DFT results

r2SCAN+D4 run on Ga3In3STe5 (space group Cm, no. 8), nanosheet, 1 monolayer (remark: doubtful: it includes the strain energy of another functional's geometry) finished: formation energy = -0.4 eV per atom